DFT results

| compound | theory | shortest interfacial Ti–Si bond, adsorbate Ti to surface Si [Å] | shortest Ti(adsorbate)–Ti(surface) bond length [Å] | shortest interfacial C–Si bond, adsorbate C to surface Si [Å] | shortest interfacial C–Ti bond, adsorbate C to surface Ti [Å] | maximum Ti-C bond length within the adsorbate [Å] | max. C-C bond length (adsorbate) [Å] |
|---|---|---|---|---|---|---|---|
| Ti(cyclo[CCHCHCHCH])Cp adsorbed on Si-terminated C49-TiSi2(021) (axes a < c < b) | rev-vdW-DF2 | 2.62 | 3.06 | 1.96 | 2.38 | 2.44 | 1.46 |